DFT (r2SCAN) gives a Si monovacancy in the vicinity of the Si$_{0.75}$Ge$_{0.25}$(001)/SiO$_2$ interface with Si$_{0.75}$Ge$_{0.25}$ biaxially strained to the Si lattice parameter (depth in Si$_{0.75}$Ge$_{0.25}$ = 0.9 Å relative to interface 1, first-shell neighbours 2×O, 2×Si) (remark: one site in one model; the defect moves or rebonds away from this site; includes a wider rearrangement of the stack; its rebonding leaves an atom further out short of a bond; not converged with the cell's size; the same calculation in HSE06 missed its lab check) an effective correlation energy U (charge -1) of 0.38 eV. DFT (r2SCAN) gives single hydrogen atom at an oxygen vacancy site in amorphous In-Mg-Zn oxide, cation ratio In:Mg:Zn = 3:1:2 (charge state -1, H–Zn bonds 1.59 and 1.81 Å, H–Mg bond 2.22 Å, shortest H–O distance 2.36 Å) (remark: a learned potential made the glass; this method's wavenumbers just missed their lab check) a highest harmonic wavenumber of H of 1765 cm-1 and a Bader charge of H of -0.51 e. HSE06 on r²SCAN+rVV10 geometries gives bilayer GaS (parallel, AbbA BccB stacking) (P = 2 GPa along the layer normal, ABC notation starting at the bottom, uppercase for anion sites) (remark: not checked against measurements) a theoretical band gap of 2.68 eV. rev-vdW-DF2 gives the reaction HI* → H* + I* on Ru(0001) precovered with 1.9 (MeCp) per nm² (A = 1.59 nm²) (remark: not checked against measurements) a reaction energy (each species adsorbed separately) of -2.42 eV. r²SCAN molecular dynamics predicts that the recoil ejection of SiH from the surface of initially bare Si(111), with adatoms and rest atoms (2×2), then modified (added H: 1.3 per nm²) (kick along the outward normal to the group SiH as a whole, which has 3 Si-Si bonds to the surface and whose Si lies 1.49 Å below the highest atom, 1.54 nm² cell at 0 K, one trajectory after a recoil of 9.114 eV) has a kinetic energy of the SiH along the normal (at 7.05 fs) of 8.09 eV, a kinetic energy of the SiH along the normal (at 14.73 fs) of 5.67 eV, a kinetic energy of the SiH along the normal (at 23.81 fs) of 3.42 eV, a kinetic energy of the SiH along the normal (at 35.09 fs) of 2.17 eV, a kinetic energy of the SiH along the normal (at 50.49 fs) of 1.30 eV and a kinetic energy of the SiH along the normal (at 70.29 fs) of 0.71 eV. r²SCAN+rVV10 on r²SCAN geometries predicts that cleavage through a sheet of Sn on Ir sites in the (111) plane of Ir (space group Fm-3m) (3.91 Sn per nm² or 1 per 4 primitive cells of the plane, neutral cell, cut between atomic planes 2.22 Å apart) (remark: not checked against measurements) has a relaxed work of separation (both faces together) of 4.76 J/m². DD-r²SCAN predicts that a Zr vacancy in zircon-type ZrSiO$_4$ (M$_{tot}$ = 2 μ_B at q = +2, M$_{tot}$ = 1 μ_B at q = +1) (remark: a real capture probably passes through an excited state; such barriers missed their lab check, and real ones can be far lower) has a Marcus capture barrier (hole capture at charge +1) of 0.00 eV. r²SCAN on r²SCAN+rVV10 geometries predicts that a C atom (in C3H8HfN; bonded to 2 H, N and C) of the adsorbed product of the step O-H* + (O)2Hf(NEtMe)2* → (O)3Hf(NEtMe)* + HNEtMe (earlier: Hf(NEtMe)4 binds at O-H and loses NEtMe as HNEtMe, then the grafted group loses NEtMe as HNEtMe to another O-H) on hydroxylated monoclinic HfO2(001), with 7.6 bridging OH per nm² (coverage 0.95 per nm²) (remark: the product may have lower forms) has a Bader charge of C (ground state) of 0.44 e, a Bader charge of C (with the core hole, counting its charge) of -0.69 e and an adsorbate's gain of Bader electrons with the core hole (which overstates the charge transfer) of 0.16. hybrid DFT (HSE06) gives an O vacancy near the o-HfO$_2$(100)/a-SiO$_2$ interface (1.8 Å deep on the o-HfO$_2$ side of interface 2, site bound to 3 Hf) (remark: one site in one model; a metastable level; not converged with the cell's size; this method missed its lab check) a vertical level above valence band of orthorhombic HfO2 (charge 0 to -1) of 6.10 eV, a relaxation energy after the vertical transition (charge 0 to -1) of 0.90 eV, a vertical level above valence band of orthorhombic HfO2 (charge -1 to 0) of 4.09 eV, a relaxation energy after the vertical transition (charge -1 to 0) of 1.11 eV and a mass-weighted displacement ΔQ between the charge states (0/-1) of 4.0 amu^½ Å. r²SCAN with half a core hole predicts that an O atom (neighbours Ga at 1.88 Å (which has 4 O), Ga at 1.93 Å (4 O), In at 2.13 Å (6 O); 1.45 Å from the defect) at an O vacancy (charge +2; the missing O was bonded to 1 In and 2 Ga; nearest metals Ga at 1.7 Å, In at 2.3 Å, Ga at 2.9 Å, Ga at 3.0 Å and In at 3.5 Å) in amorphous oxide with a metal composition of In:Ga:Zn = 3:2:1 (1 eV line broadening, absolute energy scale set by the measured peak of ZnO) (remark: not checked against measurements; a learned potential made the glass) has a peak cross-section of the O K-edge absorption (1st of 2 peaks) of 1.21 Mb and a peak cross-section of the O K-edge absorption (2nd of 2 peaks) of 1.04 Mb. PBEsol ΔSCF on r²SCAN+rVV10 geometries gives an N atom (in C6H18N3Sn; bonded to 2 C and Sn, and to In of the surface; one of 2 alike) of the adsorbed product of the step O-H* + Sn(NMe2)4 → O-Sn(NMe2)3* + HNMe2 on surface-hydroxylated bixbyite-structured In$_2$O$_3$(111) bearing 3.4 bridge-bonded OH per nm² (adsorbate coverage of 0.56 per nm²) (remark: its lab check passed, but had no case like this; the product may have lower forms) a core-level N 1s binding energy (from the vacuum level of the adsorbate-free surface, calibrated to one measured line) of 403.28 eV. DFT (PBEsol) predicts that the [010] step on the (100) surface of cubic molybdenum (space group Im$\bar{3}$m) (non-reconstructed (901) vicinal slab, 1 ML step height, 14.1 Å terrace width) (remark: the same calculation in r2SCAN+rVV10 missed its lab check; not converged with the slab's thickness or the k-mesh) has a step formation energy per period of 22 meV and a step formation energy per length of 7.2 meV/Å. rev-vdW-DF2 gives the reaction Rh(acac)(cod)* → Rh(cod)* + acac* on Rh(111) precovered with 23.5 B per nm² (1.57 nm² cell, acac: acetylacetonate, cod: 1,5-cyclooctadiene) (remark: the layer has a lower arrangement that the search missed; the barrier may be far too high, as the path may not begin at the reactant's lowest pose; the saddle has no imaginary mode on a rigid slab; the surface itself rearranges; the search may have missed a lower arrangement of the layer; DFT didn't follow the whole path; the saddle is mainly another motion than the bond's breaking) a Rh-O distance in the transition state (breaking bond) of 2.26 Å, a net Bader charge on the adsorbate in the transition state of -0.74 e and a zero-point correction to the forward barrier of -0.03 eV. ωB97X-D3(BJ) predicts that gaseous Y(vinyl)3 (name: trivinylyttrium) has a Hirshfeld charge on the Y atom of 0.68 e and a Hirshfeld charge on each vinyl ligand of -0.23 e. HSE06 ΔSCF on r²SCAN geometries gives a defect pair of a Ti substitutional on Al and a Ga substitutional on Al in aluminum nitride (charge +1, atom: Ti with 4 N at 1.92 Å, part of the defect) (remark: such values missed their lab check, which had only other elements) a core-level Ti 2p binding-energy shift (relative to Ti on Al's site at charge +1) of -0.04 eV. r²SCAN on HSE06 geometries gives a defect pair of a P substitutional on N and a P substitutional on N in gallium nitride (charge +1, spin 1/2, about Cs symmetry, nucleus: Ga with 4 N at 1.93 to 1.95 Å, 5.04 Å from the atom with the most spin, mean of 2 alike) (remark: this charge is never the stable one) a quadrupole coupling eQVzz/h of ⁶⁹Ga of -5.37 MHz and a net spin on the atom (in its Voronoi cell) of 0.005 electrons. DFT (r2SCAN) gives a defect pair of a Sr substitutional on Zr and a N substitutional on O in monoclinic zirconia (space group P2$_1$/c) (charge -1, on the O site with 3 Zr at 2.05 to 2.16 Å, atom: N with 1 O at 1.53 Å, 3 Zr at 2.08 to 2.53 Å and 1 Sr at 2.68 Å, part of the defect) a Bader charge of N (ground state) of -0.96 e. hybrid DFT (HSE06) gives wurtzite GaN with Sr on 4.17% of the cation sites and Ge on 4.17% of the cation sites (stress-free, one quasi-random Ga44Sr2Ge2N48 cell) (remark: not checked against measurements) a lattice constant a of 3.213 Å and a lattice constant c of 5.218 Å. r²SCAN ΔSCF on r²SCAN+rVV10 geometries gives an O atom (in CHO2; bonded to C, and to Zn of the surface; one of 2 alike) of reacted HCOOH (split into CHO2 (on Zn) and H (on O)) on clean wurtzite ZnO(10$\bar{1}$0) (adsorbate coverage of 0.75 per nm²) (remark: other products may be lower) a core-level O 1s binding energy (from the vacuum level of the adsorbate-free surface, calibrated to one measured line) of 537.33 eV, a core-level O 1s binding-energy shift (relative to the substrate's own line) of 1.86 eV, an initial-state part of the O 1s shift (relative to the substrate's own line) of 0.37 eV and a final-state (screening) part of the O 1s shift (relative to the substrate's own line) of 1.49 eV. ωB97M-V/SMD//B3LYP-D4 with 12 explicit outer waters predicts that [Ba(OH)$_2$(H$_2$O)$_6$]⁰(aq) (eight-coordinate square antiprism, spin singlet) has a mean total intrinsic atomic orbital charge on the outer waters of -0.03 e. rev-vdW-DF2 predicts that cleavage of hydrogen from surface-bound CH$_3$C(CH$_3$)NC(CH$_3$)NCH(CH$_2$)CH$_2$, with CH$_3$C(CH$_2$)NC(CH$_3$)NCH(CH$_2$)CH$_2$ and H both staying adsorbed, on NiAl(100) terminated by aluminum (remark: this method missed its lab check) has an activation barrier from the adsorbed reactant of 1.21 eV. DFT (r2SCAN) predicts that a Zn atom (bonded to 4 O; 3.82 Å from the defect) at interstitial H (charge -1; as H on metal; nearest metals Zn at 1.7 Å, In at 1.9 Å, In at 2.3 Å, In at 3.1 Å and In at 3.4 Å) in amorphous oxide of In and Zn in the atomic ratio 5:1 (remark: such values missed their lab check; a learned potential made the glass; usually not the lowest form at this charge) has a quadrupole coupling C_Q of ⁶⁷Zn of 20.7 MHz and a field-gradient asymmetry η of 0.43. rev-vdW-DF2//r²SCAN+rVV10 gives the reaction Bi (adatom) + Si (top layer) → Bi (top layer) + Si (adatom) (an adatom's exchange into the top layer) on bare silicon (001) wafer surface, 2×1 reconstructed (surface supercell of 2.36 nm²) (remark: not checked against measurements) an activation barrier of 1.08 eV and a reverse barrier of 1.21 eV. harmonic transition-state theory on rev-vdW-DF2 gives the reaction SiH3Cl* → SiH2Cl* + H* on Ru/Si-terminated CsCl-type RuSi(110) precovered with 2.1 tmm per nm² (0.97 nm² cell, tmm: trimethylenemethane) (remark: this method missed its lab check on clean surfaces' barriers; it may split as it lands) a log10 of the forward rate constant in s⁻¹ (200 °C) of 10.5, a log10 of the forward rate constant in s⁻¹ (300 °C) of 11.0 and a log10 of the forward rate constant in s⁻¹ (400 °C) of 11.4.